Relaxed structures from a DFT study of an As vacancy near the interface of Al2O3 on As-terminated GaAs(001)

They can include metastable forms and reference structures, such as a clean host or a free molecule. Learned potentials proposed many of the starting structures, and made any amorphous part.

A periodic cell (Al56As55Ga48H4O78, charge -2, net moment 1 μB), relaxed in r2SCAN:
241
Lattice="11.3358 0 0 0 11.3358 0 -0.0883 -0.3394 31.3893" pbc="T T T"
As 9.638 3.474 0.051
As 3.648 3.546 0.265
As 1.136 6.543 0.27
As 7.535 7.291 0.314
As 0.876 0.391 0.381
H 0.067 5.484 0.49
As 10.322 10.014 0.551
As 4.858 10.137 0.739
As 6.564 0.579 0.925
Ga 8.576 5.27 1.405
Ga 11.164 2.511 1.629
Ga 2.705 5.271 1.701
Ga 5.378 2.673 1.755
Ga 0.038 8.06 1.817
Ga 5.899 8.162 1.882
Ga 2.757 11.006 1.889
Ga 8.576 10.929 2.084
As 7.076 3.955 3.008
As 4.24 6.728 3.062
As 9.843 6.667 3.124
As 1.319 3.84 3.16
As 9.941 1.149 3.301
As 4.127 1.155 3.284
As 1.445 9.472 3.256
As 7.147 9.522 3.457
Ga 5.655 5.308 4.508
Ga 8.412 2.557 4.59
Ga 11.272 5.283 4.572
Ga 2.869 8.059 4.632
Ga 0.007 10.956 4.644
Ga 2.716 2.529 4.692
Ga 8.554 8.026 4.726
Ga 5.607 11.023 4.673
As 7.054 1.101 6.036
As 4.233 3.929 6.005
As 9.852 3.913 6.039
As 1.397 6.667 6.011
As 7.04 6.656 6.048
As 4.219 9.544 6.046
As 1.381 1.037 6.085
As 9.946 9.527 6.062
Ga 5.655 8.126 7.449
Ga 8.484 10.967 7.44
Ga 5.623 2.502 7.455
Ga 11.268 2.462 7.453
Ga 2.816 5.298 7.469
Ga 8.455 5.285 7.509
Ga 0.022 8.106 7.467
Ga 2.81 10.956 7.5
As 7.076 9.538 8.85
As 9.88 1.042 8.874
As 4.241 1.059 8.876
As 1.38 3.862 8.851
As 7.034 3.872 8.908
As 4.235 6.728 8.867
As 9.904 6.719 8.873
As 1.404 9.519 8.898
Ga 8.459 2.442 10.317
Ga 2.796 2.462 10.299
Ga -0.027 5.279 10.293
Ga 5.634 5.323 10.322
Ga 2.836 8.121 10.326
Ga 8.484 8.129 10.311
Ga 11.293 10.935 10.296
Ga 5.677 10.966 10.287
As 1.391 1.007 11.681
As 7.099 0.993 11.736
As 4.195 3.911 11.703
As 9.844 3.907 11.695
As 1.429 6.66 11.696
As 7.078 6.711 11.733
As 4.258 9.565 11.699
As 9.87 9.551 11.736
Ga 11.242 2.419 13.025
Ga 5.674 2.495 13.04
Ga -0.034 8.056 13.053
Ga 5.691 8.178 13.137
Ga 2.844 10.97 13.145
Ga 2.803 5.281 13.24
Ga 8.454 5.289 13.241
Ga 8.485 10.932 13.286
As 1.4 9.451 14.439
As 4.265 1.151 14.473
As 1.295 3.742 14.489
As 9.967 1.078 14.585
As 6.983 3.815 14.58
As 4.344 6.738 14.572
As 9.936 6.751 14.567
As 7.071 9.455 14.687
Ga 11.123 5.067 15.931
Ga 2.843 8.135 15.921
Ga 0.138 10.924 15.911
Ga 5.659 11.073 15.907
Ga 2.796 2.467 15.986
Ga 8.49 2.467 16.053
Ga 5.595 5.269 16.178
Ga 8.568 8.061 16.264
As 1.868 6.045 17.008
As 9.642 10.065 17.141
As 3.712 10.148 17.189
Al 7.753 5.944 17.342
As 1.881 0.568 17.371
As 3.64 4.307 17.425
As 7.053 0.985 17.509
As 9.527 4.114 17.524
H 5.963 2.068 17.709
H 1.435 6.337 18.435
Al 10.071 9.799 19.42
Al 4.241 10.299 19.571
O 9.373 6.235 19.79
Al 7.454 6.26 20.044
O 11.011 8.295 20.005
O 5.305 0.373 20.05
O 8.43 10.141 20.115
Al 7.264 0.149 20.219
O 2.41 7.551 20.246
O 2.549 10.449 20.17
O 2.68 2.043 20.264
O 5.033 8.986 20.333
Al 1.439 0.63 20.358
O 5.424 3.224 20.445
Al 1.3 9.096 20.396
O 0.049 10.674 20.416
O 8.215 1.689 20.495
O 0.216 2.027 20.513
O 0.331 4.759 20.531
O 5.341 6.157 20.484
Al 4.387 1.802 20.579
Al 1.601 6.002 20.735
Al 4.234 7.527 20.676
O 7.84 4.644 20.76
O 2.839 4.718 20.785
Al 9.802 4.857 20.847
Al 7.154 3.09 20.903
Al 1.485 3.355 20.865
Al 9.695 7.496 21.047
O 7.833 7.695 21.01
Al 4.594 4.702 21.135
Al 9.955 1.717 21.222
Al 7.878 9.274 21.819
O 9.671 3.308 22.011
O 7.214 10.977 22.08
O 9.925 6.09 22.213
O 9.661 9.014 22.171
O 1.144 9.12 22.168
O 1.687 0.654 22.265
Al 11.005 10.225 22.337
O 4.35 1.614 22.353
O 3.879 7.619 22.447
O 10.148 0.491 22.472
O 1.384 6.427 22.476
O 6.967 2.773 22.657
O 1.436 3.491 22.827
O 4.813 4.442 22.858
Al 3.299 0.348 23.009
Al 2.186 7.959 22.958
O 6.72 8.647 23.222
Al 4.966 8.822 23.203
O 3.924 10.148 23.152
Al 8.558 3.072 23.38
Al 1.315 1.86 23.534
Al 5.389 2.537 23.461
Al 1.311 5.107 23.639
Al 7.515 0.256 23.72
Al 9.569 5.941 23.89
O 8.637 1.581 24.249
O 11.249 10.417 24.156
O 8.506 4.522 24.34
O 5.991 0.882 24.381
O 8.759 7.388 24.444
Al 10.052 0.453 24.496
O 2.694 1.155 24.486
O -0.047 1.873 24.6
Al 4.598 5.031 24.561
O 2.761 5.569 24.577
O 8.68 10.458 24.551
O 11.126 5.374 24.654
O 2.065 8.451 24.658
Al 6.735 7.684 24.797
O 4.949 8.237 24.911
O 4.942 3.295 24.963
O 6.289 5.933 24.997
Al 9.117 8.909 25.285
Al 0.794 9.529 25.332
Al 3.515 8.983 25.738
Al 7.511 4.9 25.805
Al 5.607 0.333 26.013
O 4.23 10.582 26.017
Al 2.836 0.544 26.168
O 7.586 8.533 26.244
O 10.735 8.772 26.238
Al 2.738 6.036 26.34
Al -0.005 2.016 26.364
O 1.865 10.374 26.375
O 10.314 0.563 26.511
O 4.154 5.043 26.487
Al 10.846 5.122 26.455
O 9.012 5.614 26.599
Al 4.735 3.388 26.723
O 4.465 1.513 26.846
O 1.709 1.885 26.833
O 6.572 3.846 26.949
O 3.182 7.685 26.939
O 6.987 0.045 26.951
O 10.645 3.484 26.998
O 1.149 5.624 26.967
Al 7.735 8.423 27.965
Al 11.14 8.716 28.047
Al 10.349 0.352 28.27
O 3.774 3.162 28.427
Al 8.852 5.664 28.375
O 7.448 6.758 28.485
Al 1.726 2.37 28.576
O 9.434 8.626 28.586
Al 6.956 0.147 28.661
Al 4.453 1.404 28.738
Al 6.826 3.584 28.717
O 10.56 5.529 28.701
O 1.05 7.645 28.654
Al 2.972 7.724 28.724
O 0.2 10.362 28.658
O 11.222 1.789 28.782
O 8.493 4.035 28.883
Al 1.059 5.761 28.886
O 5.157 -0.225 29.027
O 6.251 1.944 28.991
O 8.824 0.039 29.116
O 2.67 0.902 29.081
Al 10.566 3.559 29.073
O 2.922 5.923 29.082
O 1.089 3.918 29.154
O 7.142 9.543 29.224
O 4.862 7.807 29.27
O 5.675 4.877 29.379
O 2.95 9.438 29.365
Al 1.756 10.754 29.545
Al 3.916 4.51 29.62
Al 6.123 6.585 29.721
Al 4.757 9.554 29.735
Al 8.838 9.744 29.928
H 6.87 0.398 30.862

A periodic cell (Al56As55Ga48H4O78, charge +1), relaxed in r2SCAN:
241
Lattice="11.3358 0 0 0 11.3358 0 -0.0883 -0.3394 31.3893" pbc="T T T"
As 9.618 3.478 0.05
As 3.62 3.526 0.279
As 1.108 6.535 0.27
As 7.538 7.328 0.313
As 0.866 0.419 0.38
H 0.044 5.483 0.532
As 10.325 10.04 0.565
As 4.851 10.168 0.739
As 6.561 0.602 0.917
Ga 8.576 5.302 1.391
Ga 11.159 2.542 1.627
Ga 5.377 2.692 1.748
Ga 2.7 5.289 1.689
Ga 0.035 8.088 1.805
Ga 5.894 8.199 1.878
Ga 2.752 11.039 1.881
Ga 8.572 10.962 2.079
As 7.066 3.997 2.99
As 4.23 6.761 3.044
As 9.835 6.705 3.112
As 1.311 3.877 3.156
As 1.436 9.506 3.243
As 4.119 1.187 3.276
As 9.93 1.186 3.294
As 7.138 9.563 3.45
Ga 11.264 5.33 4.548
Ga 5.647 5.35 4.483
Ga 8.4 2.605 4.561
Ga 2.862 8.097 4.605
Ga -0.001 10.995 4.619
Ga 2.71 2.566 4.671
Ga 8.548 8.069 4.704
Ga 5.598 11.066 4.65
As 7.039 1.155 6.012
As 4.225 3.972 5.985
As 9.837 3.967 6.011
As 1.381 6.722 5.992
As 7.024 6.711 6.028
As 4.203 9.593 6.02
As 9.932 9.578 6.044
As 1.366 1.083 6.064
Ga 11.251 2.521 7.402
Ga 5.615 2.552 7.425
Ga 2.801 5.346 7.418
Ga 0.011 8.168 7.436
Ga 5.639 8.189 7.407
Ga 8.47 11.031 7.394
Ga 8.447 5.346 7.464
Ga 2.797 11.004 7.459
As 4.219 1.109 8.85
As 9.864 1.113 8.836
As 1.357 3.923 8.812
As 4.209 6.787 8.819
As 9.888 6.782 8.848
As 7.053 9.615 8.815
As 7.029 3.94 8.876
As 1.386 9.588 8.879
Ga 2.76 2.513 10.232
Ga 11.303 5.348 10.24
Ga 5.617 5.397 10.242
Ga 8.465 8.214 10.241
Ga 5.653 11.027 10.25
Ga 11.277 11.028 10.243
Ga 8.463 2.525 10.261
Ga 2.809 8.163 10.266
As 4.154 3.992 11.618
As 1.361 1.099 11.67
As 7.075 1.106 11.684
As 9.856 3.98 11.676
As 1.396 6.732 11.682
As 7.042 6.8 11.667
As 4.236 9.585 11.658
As 9.851 9.64 11.67
Ga 5.62 2.61 12.941
Ga 11.258 2.539 13.045
Ga 11.272 8.172 12.996
Ga 2.797 10.979 13.037
Ga 8.466 5.436 13.114
Ga 5.672 8.222 13.105
Ga 2.801 5.339 13.156
Ga 8.478 11.047 13.16
As 4.282 1.145 14.333
As 1.396 9.498 14.412
As 9.944 1.15 14.537
As 6.991 3.956 14.452
As 9.884 6.872 14.498
As 1.322 3.916 14.563
As 4.267 6.782 14.576
As 7.035 9.616 14.562
Ga 2.542 2.121 15.646
Ga 8.353 2.463 15.931
Ga 11.217 5.414 15.932
Ga 0.072 10.934 15.872
Ga 5.639 11.154 15.867
As 5.439 5.112 16.01
Ga 2.663 8.091 15.995
Ga 8.527 8.286 16.044
Ga 7.13 6.586 17.103
As 3.719 10.161 17.116
As 9.616 4.074 17.218
As 9.543 10.199 17.159
As 1.887 0.55 17.362
As 6.961 1.12 17.477
As 1.415 6.539 17.465
H 5.848 2.188 17.591
H 0.401 7.617 17.797
Al 8.479 5.331 18.868
Al 10.031 9.827 19.432
Al 4.272 10.22 19.484
O 9.723 6.109 19.789
Al 6.459 7.259 19.753
O 10.885 8.327 20.014
O 5.108 8.67 19.959
O 5.35 0.248 20.107
O 8.401 10.117 20.147
O 2.266 7.516 20.245
O 2.596 10.315 20.164
O 2.73 1.943 20.271
O 8.148 4.346 20.326
Al 7.267 0.089 20.403
O 5.459 3.208 20.432
Al 1.205 9.062 20.405
O 0.084 10.641 20.402
Al 1.486 0.544 20.478
O 5.12 6.2 20.456
O 8.242 1.583 20.583
Al 4.443 1.74 20.603
O 0.256 1.937 20.6
O 0.343 4.593 20.613
Al 1.547 5.895 20.65
O 2.841 4.637 20.72
Al 3.971 7.534 20.707
Al 7.21 3.025 20.879
Al 1.533 3.247 20.946
O 7.76 7.717 20.852
Al 9.911 4.745 21.017
Al 9.62 7.422 21.013
Al 4.567 4.657 21.16
Al 9.99 1.637 21.312
Al 7.869 9.201 21.928
O 9.712 3.234 22.114
O 9.774 6.045 22.248
O 9.61 8.893 22.209
O 1.079 9.043 22.182
O 7.218 10.893 22.182
O 1.77 0.597 22.317
O 4.402 1.655 22.368
O 1.355 6.324 22.433
O 3.792 7.691 22.443
Al 10.949 10.103 22.428
O 10.152 0.378 22.51
O 7.001 2.858 22.644
O 1.492 3.421 22.878
O 4.823 4.501 22.866
O 4.161 10.218 22.943
Al 2.083 7.863 23.002
Al 3.403 0.352 23.055
O 6.681 8.503 23.205
Al 4.938 8.781 23.298
Al 5.444 2.544 23.495
Al 8.573 3.03 23.46
Al 1.355 1.79 23.603
Al 1.311 5.054 23.672
Al 7.524 0.196 23.82
Al 9.537 5.913 23.965
O 11.231 10.328 24.216
O 8.649 1.518 24.273
O 6.012 0.911 24.402
O 8.489 4.483 24.395
O 2.75 1.111 24.522
O 8.738 7.372 24.49
Al 10.065 0.387 24.584
O -0.028 1.793 24.635
Al 4.592 5.034 24.598
O 2.752 5.602 24.577
O 8.675 10.386 24.6
O 11.118 5.354 24.665
O 2.063 8.445 24.666
Al 6.731 7.64 24.856
O 4.935 3.296 24.968
O 6.279 5.906 25.034
O 4.92 8.213 24.964
Al 9.111 8.858 25.383
Al 0.788 9.477 25.411
Al 3.478 8.985 25.827
Al 7.492 4.871 25.861
Al 5.611 0.345 26.04
O 4.256 10.574 25.964
Al 2.859 0.522 26.213
O 7.557 8.504 26.293
O 10.731 8.72 26.306
Al -0.013 1.973 26.422
Al 2.725 6.025 26.371
O 1.926 10.307 26.404
O 10.312 0.497 26.523
O 4.135 5.024 26.486
Al 10.835 5.109 26.508
O 8.992 5.61 26.613
Al 4.718 3.372 26.746
O 1.715 1.85 26.839
O 7.005 0.047 26.948
O 4.458 1.498 26.861
O 10.615 3.455 26.98
O 6.545 3.815 26.978
O 1.146 5.599 26.98
O 3.162 7.664 26.98
Al 7.702 8.388 28.018
Al 11.116 8.667 28.129
Al 10.333 0.298 28.297
O 3.754 3.143 28.437
Al 8.836 5.647 28.395
O 7.418 6.718 28.502
Al 1.736 2.353 28.585
O 9.402 8.591 28.634
Al 6.948 0.126 28.667
O 11.207 1.76 28.731
O 10.554 5.507 28.663
O 1.044 7.609 28.699
O 0.2 10.325 28.676
Al 4.447 1.385 28.769
Al 6.814 3.559 28.752
Al 2.964 7.695 28.775
O 8.485 4.011 28.879
Al 1.052 5.73 28.92
O 5.144 -0.252 28.994
O 6.237 1.918 29.01
O 8.805 -0.001 29.134
O 2.666 0.877 29.085
Al 10.544 3.525 29.075
O 2.915 5.889 29.1
O 1.065 3.885 29.158
O 7.102 9.525 29.249
O 4.847 7.779 29.296
O 5.664 4.846 29.413
O 2.948 9.417 29.386
Al 3.905 4.481 29.649
Al 1.754 10.731 29.571
Al 4.766 9.536 29.743
Al 6.103 6.557 29.753
Al 8.796 9.713 29.982
H 6.852 0.427 30.851

A periodic cell (Al56As55Ga48H4O78, charge -1), relaxed in r2SCAN:
241
Lattice="11.3358 0 0 0 11.3358 0 -0.0883 -0.3394 31.3893" pbc="T T T"
As 9.582 3.447 0.198
As 3.638 3.551 0.275
As 1.165 6.571 0.309
As 7.528 7.31 0.332
As 0.868 0.403 0.394
H 0.095 5.513 0.528
As 10.312 10.025 0.555
As 4.853 10.149 0.731
As 6.56 0.59 0.927
Ga 8.556 5.312 1.476
Ga 11.184 2.506 1.709
Ga 2.721 5.283 1.725
Ga 5.377 2.687 1.761
Ga 0.043 8.078 1.844
Ga 5.892 8.181 1.896
Ga 2.76 11.016 1.896
Ga 8.575 10.941 2.091
As 7.067 3.965 3.046
As 4.249 6.738 3.089
As 1.342 3.856 3.196
As 9.851 6.692 3.162
As 9.939 1.139 3.341
As 4.134 1.162 3.295
As 1.449 9.489 3.278
As 7.148 9.538 3.469
Ga 5.657 5.322 4.541
Ga 8.418 2.566 4.615
Ga 11.282 5.295 4.598
Ga 2.874 8.069 4.65
Ga 2.733 2.53 4.715
Ga 8.552 8.05 4.749
Ga 0.014 10.959 4.676
Ga 5.614 11.037 4.686
As 4.246 3.93 6.034
As 1.406 6.679 6.04
As 1.393 1.043 6.109
As 7.063 1.107 6.061
As 9.87 3.917 6.06
As 7.046 6.676 6.075
As 9.95 9.535 6.093
As 4.23 9.554 6.063
Ga 5.643 2.508 7.482
Ga 11.287 2.468 7.477
Ga 2.827 5.298 7.484
Ga 8.474 5.301 7.511
Ga 0.028 8.117 7.492
Ga 5.662 8.146 7.474
Ga 2.823 10.96 7.512
Ga 8.495 10.981 7.464
As 9.902 1.046 8.902
As 4.254 1.057 8.895
As 1.401 3.864 8.882
As 7.069 3.888 8.919
As 4.246 6.728 8.882
As 9.913 6.723 8.896
As 1.417 9.531 8.92
As 7.087 9.558 8.884
Ga 2.821 2.453 10.319
Ga 8.5 2.471 10.326
Ga -0.009 5.288 10.304
Ga 5.669 5.335 10.318
Ga 2.833 8.107 10.328
Ga 8.494 8.136 10.326
Ga -0.023 10.942 10.327
Ga 5.684 10.983 10.321
As 1.411 1.021 11.726
As 7.113 1.056 11.741
As 4.245 3.914 11.7
As 9.888 3.922 11.734
As 1.425 6.666 11.726
As 4.274 9.519 11.703
As 7.084 6.721 11.761
As 9.902 9.527 11.75
Ga -0.033 2.471 13.095
Ga 5.727 2.567 13.092
Ga 11.296 8.032 13.132
Ga 2.846 10.895 13.115
Ga 2.86 5.287 13.187
Ga 8.511 5.35 13.243
Ga 5.689 8.158 13.19
Ga 8.503 10.957 13.2
As 4.351 1.062 14.402
As 9.964 1.067 14.534
As 1.444 9.397 14.484
As 1.402 3.856 14.563
As 4.281 6.703 14.636
As 7.101 9.52 14.61
As 7.086 3.901 14.655
As 9.938 6.716 14.669
Ga 2.584 2.065 15.664
Ga 0.092 10.884 15.871
Ga 5.697 11.032 15.932
Ga 8.576 2.406 16.127
As 5.498 5.132 16.13
Ga 11.242 5.129 16.08
Ga 2.718 8.003 16.108
Ga 8.474 8.108 16.19
As 9.557 10.116 17.107
As 3.743 10.092 17.158
As 1.872 0.529 17.366
Ga 6.993 6.634 17.398
As 7.039 1 17.535
As 10.166 3.522 17.544
As 1.388 6.446 17.56
H 5.94 2.08 17.689
H 0.332 7.508 17.785
Al 8.635 5.19 18.554
Al 10.03 9.855 19.378
Al 4.248 10.261 19.514
O 9.727 6.104 19.633
Al 6.376 7.387 19.628
O 10.882 8.351 19.963
O 5.304 0.311 20.077
O 5.077 8.792 20.126
O 8.416 10.153 20.107
O 2.713 1.984 20.229
O 8.201 4.314 20.164
O 2.281 7.6 20.215
O 2.566 10.371 20.156
Al 7.254 0.126 20.267
Al 1.476 0.572 20.446
O 5.449 3.262 20.394
Al 1.531 5.937 20.436
Al 1.194 9.099 20.37
O 0.061 10.665 20.38
O 5.098 6.265 20.457
O 8.226 1.604 20.573
Al 4.427 1.801 20.556
O 0.255 1.949 20.617
O 0.336 4.612 20.555
O 2.831 4.673 20.642
Al 3.962 7.581 20.73
Al 7.218 3.078 20.799
O 7.721 7.747 20.75
Al 1.522 3.288 20.873
Al 9.884 4.751 20.865
Al 9.556 7.41 20.851
Al 4.551 4.715 21.102
Al 9.967 1.66 21.276
Al 7.842 9.218 21.821
O 9.707 3.266 22.068
O 9.703 6.055 22.107
O 9.569 8.878 22.139
O 1.055 9.075 22.149
O 7.169 10.904 22.095
O 1.798 0.607 22.281
O 4.395 1.707 22.328
O 1.352 6.354 22.309
Al 10.893 10.083 22.349
O 10.114 0.37 22.463
O 3.767 7.704 22.466
O 6.988 2.95 22.584
O 1.506 3.447 22.815
O 4.781 4.521 22.83
Al 2.047 7.876 22.942
Al 3.424 0.396 23.026
O 4.14 10.242 23.005
O 6.676 8.512 23.166
Al 4.936 8.796 23.261
Al 5.427 2.64 23.423
Al 8.56 3.08 23.397
Al 1.372 1.818 23.513
Al 1.315 5.094 23.529
Al 7.477 0.225 23.717
Al 9.517 5.963 23.814
O 8.618 1.548 24.186
O 11.139 10.273 24.163
O 5.987 0.949 24.348
O 8.509 4.531 24.362
Al 10.019 0.388 24.452
O 2.753 1.171 24.489
O -0.027 1.735 24.508
O 11.115 5.427 24.508
O 2.71 5.618 24.528
O 8.746 7.389 24.455
O 8.613 10.422 24.548
Al 4.572 5.073 24.563
O 2.029 8.437 24.625
Al 6.731 7.672 24.815
O 4.975 3.349 24.943
O 4.92 8.24 24.944
O 6.285 5.937 25.017
Al 9.112 8.9 25.313
Al 0.759 9.481 25.347
Al 7.522 4.918 25.833
Al 3.457 9.005 25.767
Al 5.59 0.377 25.982
O 4.232 10.597 25.962
Al 2.836 0.542 26.163
Al -0.031 1.979 26.258
Al 10.831 5.089 26.281
Al 2.663 6.051 26.313
O 7.575 8.517 26.264
O 10.715 8.751 26.284
O 1.892 10.33 26.327
O 4.086 5.056 26.442
O 10.291 0.534 26.481
O 9.048 5.625 26.63
Al 4.725 3.419 26.715
O 10.638 3.467 26.716
O 4.437 1.532 26.818
O 1.652 1.826 26.824
O 6.964 0.074 26.921
O 1.058 5.646 26.944
O 3.119 7.687 26.939
O 6.558 3.879 26.968
Al 7.724 8.393 27.988
Al 11.111 8.726 28.089
Al 10.299 0.378 28.251
O 3.808 3.187 28.402
Al 8.873 5.62 28.406
O 7.458 6.724 28.507
Al 6.919 0.157 28.634
Al 1.596 2.337 28.557
O 9.409 8.637 28.619
O 0.184 10.396 28.647
Al 4.421 1.427 28.724
Al 6.807 3.582 28.735
O 1.01 7.635 28.679
Al 2.938 7.712 28.735
O 11.108 1.851 28.79
O 8.487 3.992 28.918
O 10.529 5.469 28.912
Al 1.01 5.742 28.874
O 5.117 -0.217 28.997
O 6.23 1.939 28.984
O 8.78 0.04 29.103
O 2.624 0.926 29.072
O 2.879 5.906 29.056
O 1.068 3.899 29.188
O 7.097 9.536 29.215
O 4.838 7.792 29.272
Al 10.526 3.585 29.368
O 5.66 4.879 29.403
O 2.931 9.439 29.357
Al 3.893 4.508 29.614
Al 1.741 10.76 29.555
Al 6.116 6.58 29.737
Al 4.753 9.552 29.717
Al 8.792 9.76 29.942
H 6.859 0.408 30.861

A periodic cell (Al56As55Ga48H4O78, charge -3), relaxed in r2SCAN:
241
Lattice="11.3358 0 0 0 11.3358 0 -0.0883 -0.3394 31.3893" pbc="T T T"
As 9.648 3.467 0.075
As 3.661 3.564 0.261
As 1.177 6.565 0.293
As 7.526 7.272 0.315
As 0.891 0.378 0.388
H 0.106 5.502 0.481
As 10.313 9.998 0.539
As 4.869 10.121 0.728
As 6.572 0.569 0.931
Ga 8.582 5.259 1.422
Ga 11.185 2.493 1.641
Ga 2.719 5.267 1.727
Ga 5.386 2.667 1.759
Ga 0.048 8.05 1.839
Ga 5.906 8.147 1.892
Ga 2.776 10.99 1.891
Ga 8.588 10.911 2.09
As 7.093 3.932 3.033
As 9.858 6.648 3.146
As 4.261 6.708 3.097
As 1.342 3.819 3.184
As 4.149 1.134 3.296
As 9.96 1.124 3.317
As 1.464 9.459 3.274
As 7.164 9.501 3.471
Ga 5.679 5.282 4.544
Ga 8.437 2.529 4.619
Ga 11.292 5.259 4.601
Ga 2.742 2.501 4.718
Ga 2.885 8.04 4.663
Ga 0.03 10.936 4.673
Ga 5.63 11 4.698
Ga 8.573 8.005 4.752
As 4.267 3.889 6.04
As 1.421 6.639 6.049
As 1.415 1.003 6.119
As 7.085 1.067 6.071
As 9.885 3.878 6.074
As 7.074 6.625 6.085
As 4.249 9.514 6.081
As 9.976 9.495 6.093
Ga 11.308 2.426 7.498
Ga 5.661 2.462 7.507
Ga 2.848 5.257 7.502
Ga 0.049 8.079 7.518
Ga 5.689 8.092 7.492
Ga 2.842 10.919 7.549
Ga 8.519 10.931 7.483
Ga 8.49 5.247 7.554
As 4.282 1.012 8.931
As 9.929 0.993 8.918
As 1.429 3.817 8.899
As 4.281 6.671 8.9
As 9.936 6.681 8.926
As 7.113 9.501 8.899
As 7.086 3.82 8.962
As 1.445 9.479 8.957
Ga 0.021 5.237 10.337
Ga 2.843 2.412 10.371
Ga 8.523 2.386 10.381
Ga 5.675 5.264 10.375
Ga 2.891 8.057 10.37
Ga 8.513 8.089 10.379
Ga 0.003 10.9 10.374
Ga 5.719 10.919 10.36
As 9.916 3.858 11.747
As 1.487 6.602 11.742
As 7.165 0.933 11.806
As 1.434 0.975 11.767
As 4.254 3.855 11.778
As 7.093 6.665 11.796
As 4.312 9.482 11.755
As 9.921 9.49 11.8
Ga 5.741 2.428 13.126
Ga 0.03 7.994 13.121
Ga 0.002 2.439 13.151
Ga 2.893 10.882 13.19
Ga 2.825 5.213 13.311
Ga 8.537 5.276 13.26
Ga 5.707 8.095 13.263
Ga 8.538 10.844 13.382
As 4.356 1.008 14.503
As 1.469 9.371 14.507
As 10.024 1.04 14.624
As 7.13 3.775 14.638
As 10.045 6.635 14.61
As 1.444 3.689 14.662
As 4.284 6.682 14.713
As 7.157 9.31 14.8
Ga 5.303 4.798 15.935
Ga 0.207 10.886 15.933
Ga 5.719 10.938 15.98
Ga 3.005 2.335 16.095
Ga -0.028 5.053 16.098
Ga 8.564 2.372 16.164
Ga 2.701 7.979 16.159
Ga 8.775 7.922 16.362
As 9.648 10.093 17.102
As 3.75 10.045 17.256
As 1.938 0.496 17.407
As 7.069 0.926 17.545
As 3.987 3.902 17.615
As 9.767 3.884 17.611
As 1.305 6.492 17.612
H 5.983 2.005 17.71
H 0.215 7.556 17.665
Al 8.555 6.039 18.058
Al 10.046 9.874 19.391
O 9.567 6.245 19.608
Al 4.237 10.327 19.63
O 5.288 0.42 20.031
Al 7.026 6.293 20.022
O 10.962 8.379 19.988
O 8.398 10.175 20.084
Al 7.24 0.201 20.184
O 2.393 7.681 20.241
O 2.545 10.505 20.221
O 2.642 2.086 20.259
Al 1.42 0.671 20.371
Al 1.512 6.05 20.393
Al 1.263 9.167 20.393
O 0.026 10.725 20.404
O 8.171 1.748 20.498
Al 4.367 1.866 20.504
O 0.183 2.041 20.521
O 5.41 3.294 20.483
O 0.265 4.733 20.503
O 5.217 6.211 20.521
O 5.021 9.052 20.504
O 2.767 4.762 20.677
Al 4.135 7.606 20.722
Al 1.436 3.393 20.832
O 7.815 4.758 20.756
Al 9.768 4.874 20.777
Al 7.144 3.182 20.909
Al 9.638 7.515 20.936
O 7.796 7.672 20.904
Al 4.476 4.718 21.122
Al 9.917 1.754 21.211
Al 7.811 9.268 21.747
O 9.621 3.344 21.996
O 7.174 10.989 22.047
O 9.843 6.131 22.106
O 9.584 9.015 22.126
O 1.077 9.157 22.162
O 1.659 0.685 22.266
O 4.332 1.644 22.303
O 1.326 6.437 22.299
Al 10.923 10.227 22.308
O 10.086 0.506 22.451
O 3.81 7.641 22.479
O 6.932 2.849 22.66
O 1.42 3.513 22.782
O 4.719 4.481 22.836
Al 2.09 7.932 22.897
Al 3.279 0.392 22.977
O 6.672 8.634 23.162
Al 4.918 8.863 23.159
O 3.88 10.195 23.219
Al 5.35 2.565 23.43
Al 8.526 3.111 23.374
Al 1.302 1.901 23.512
Al 1.277 5.159 23.491
Al 7.481 0.279 23.678
Al 9.522 5.989 23.785
O 11.168 10.412 24.132
O 8.601 1.611 24.229
O 8.487 4.571 24.324
O 5.963 0.911 24.355
O 8.732 7.415 24.41
Al 10.01 0.475 24.459
O 2.695 1.219 24.463
Al 4.535 5.064 24.529
O 11.09 5.416 24.532
O 2.689 5.617 24.504
O 8.625 10.487 24.536
O -0.069 1.88 24.567
O 1.995 8.42 24.614
Al 6.681 7.723 24.764
O 4.93 3.337 24.936
O 4.919 8.292 24.887
O 6.249 5.971 24.977
Al 9.085 8.936 25.25
Al 0.75 9.522 25.274
Al 3.458 9.039 25.68
Al 7.489 4.96 25.783
Al 5.59 0.369 25.991
O 4.214 10.618 26.035
Al 2.821 0.567 26.127
O 7.56 8.548 26.221
O 10.701 8.794 26.218
Al -0.031 2.037 26.329
Al 10.815 5.128 26.307
Al 2.657 6.095 26.258
O 1.857 10.375 26.276
O 4.062 5.071 26.43
O 10.283 0.594 26.498
O 9.02 5.644 26.594
Al 4.701 3.434 26.692
O 4.452 1.557 26.823
O 1.679 1.882 26.814
O 6.966 0.082 26.938
O 10.645 3.524 26.933
O 6.539 3.91 26.931
O 1.066 5.685 26.915
O 3.135 7.723 26.893
Al 7.722 8.438 27.941
Al 11.12 8.75 28.019
Al 10.327 0.386 28.255
O 3.753 3.195 28.405
Al 8.86 5.673 28.372
Al 1.699 2.389 28.547
O 7.45 6.772 28.477
Al 6.938 0.179 28.646
O 1.022 7.672 28.635
O 9.418 8.659 28.567
O 0.196 10.399 28.628
Al 4.437 1.436 28.711
Al 6.804 3.616 28.691
Al 2.952 7.747 28.682
O 11.189 1.832 28.771
O 10.533 5.536 28.822
Al 1.022 5.787 28.837
O 8.478 4.041 28.867
O 5.144 -0.191 29.03
O 6.234 1.976 28.972
O 2.887 5.949 29.047
O 8.805 0.06 29.109
O 2.652 0.93 29.063
Al 10.556 3.601 29.109
O 1.086 3.945 29.124
O 4.851 7.822 29.241
O 7.119 9.556 29.202
O 2.943 9.46 29.337
O 5.648 4.904 29.357
Al 1.749 10.776 29.533
Al 3.885 4.541 29.598
Al 6.115 6.604 29.704
Al 4.754 9.57 29.709
Al 8.816 9.762 29.914
H 6.886 0.389 30.868
